First-principles data

## adsorbate-free Mo(110), surface Mo atom (bonded to 10 Mo, and to In of the adsorbate; level with the adsorbate-free surface's top heavy atom; one of 4 alike) beside reacted InMe3 (split into CH3In (on Mo) and 2 × CH3 (on Mo)), at a coverage of 0.89/nm²
PBEsol ΔSCF on r²SCAN+rVV10 geometries results
remark: its lab check passed, but had no case like this; other products may be lower
core-level Mo 3d5/2 binding energy (from the Fermi level, calibrated to one measured line): 227.57 eV
core-level Mo 3d5/2 binding-energy shift (relative to the substrate's own line): -0.33 eV